First-principles data

1. rhombohedral GaIn2N3 (space group R3), V_Ga× center (site 1 of 2), 24-atom simulation cell: r2SCAN mean outward shift of the defect site's first shell of neighbours 0.347 Å, largest shift of a host atom 0.436 Å
2. LaNiBi (space group F-43m): BLYP volume 27.2 Å³ per atom
3. tetragonal AuGaZn2(110) surface (space group P4/mmm), d_slab = 12.3 Å: HSE12 (remark: doubtful: it includes the strain energy of another functional's geometry) surface energy 0.45 J/m²
4. triclinic AsIn4Sb3 (space group P-1): PBEsol density of states within about 0.4 eV of the Fermi level 0.554 states/eV per atom
5. orthorhombic Ge2PtRuZr2 (space group Pmc21): PBEsol formation energy -0.92 eV per atom
6. BaPd2Sb2, thin film exposing the (100) face, thickness ≈ 7 Å, Pt substituted for the outermost Pd: HSEsol calculated band gap 0.00 eV
7. Hf2PtS3Se3 (space group Cm), sheet, 2 layers: r2SCAN+rVV10 calculated band gap 1.13 eV
8. triclinic Cl3Rb(100) surface (space group P-1), d_slab = 11.0 Å: LDA (remark: doubtful: it includes the strain energy of another functional's geometry) surface energy 0.10 J/m²
9. NbB3 (space group C2/c), Ta substituting for Nb, 8.33% Ta: PBEsol density of states within about 0.4 eV of the Fermi level 0.240 states/eV per atom
10. tetragonal Ru2Si2U(100) surface (space group I4/mmm), d_slab = 6.2 Å: PBEsol (remark: not the ground state) net magnetic moment 0.44 μB per atom
11. monoclinic BaCrCuTe3(010) surface (space group P21/m), d_slab = 4.2 Å: PBEsol surface energy 0.38 J/m²
12. quartz-type GeO2, Bi_Ge center, substituted fraction x = 1/9: LDA net spin moment of the cell 1 μB, largest spin moment on one atom 0.241 μB
13. monoclinic Ge2NbSi2Ti (space group C2): MACE-MPA-0 (machine-learned potential) volume 15.3 Å³ per atom
14. monoclinic Bi5Cu2O12 (space group C2/m), V_O× center (next to 1 Bi and 2 Cu), 38-atom simulation cell: LDA density of states within about 0.4 eV of the Fermi level 0.382 states/eV per atom, net spin moment of the cell 0.000 μB, largest spin moment on one atom 0.000 μB
15. tetragonal Al5MgSc4(101) surface (space group P4/mmm), d_slab = 12.5 Å: HSE06 work function 3.65 eV
16. NaAlPo2 (space group I4/mcm), (101) surface, 8.0 Å film: PBEsol mean distance to the nearest neighbour 2.815 Å, distance between the film's outermost nuclei 6.564 Å, shortest distance between two atoms 2.558 Å
17. orthorhombic AlAu3Sr2Zn4 (space group C222), Hg_Au center (5-fold site), substituted fraction x = 1/9: N12 (remark: doubtful: it includes the strain energy of another functional's geometry) substitution energy 0.61 eV
18. monoclinic F4HgNa2(010) surface (space group C2/m), d_slab = 5.1 Å: r2SCAN surface energy 0.53 J/m²
19. tetragonal Al2LaPd5(100) surface (space group I4/mmm), d_slab = 10.4 Å: HSE06 (remark: doubtful: it includes the strain energy of another functional's geometry) surface energy 1.40 J/m²
20. monoclinic NiO3Si(001) surface (space group C2/c), d_slab = 4.9 Å: PBEsol+SOC net magnetic moment 0.40 μB per atom
21. MgPd5Zn2 (space group I4/mmm): PET-OMAD-S (machine-learned potential) formation energy -0.56 eV per atom
22. cubic AgMgPdZr (space group F-43m), Ag_Zr× center, 32-atom cell, μ_i = μ_i(pure element): MS-PBEl (remark: doubtful: it includes the strain energy of another functional's geometry) formation energy 0.98 eV
23. trigonal Cl6GeKV(11-20) surface (space group P312), d_slab = 9.8 Å: PBEsol work function 5.25 eV
24. cubic NbRhRuSc (space group F-43m), Nb_Rh× center, 32-atom simulation cell: GAM density of states within about 0.4 eV of the Fermi level 0.751 states/eV per atom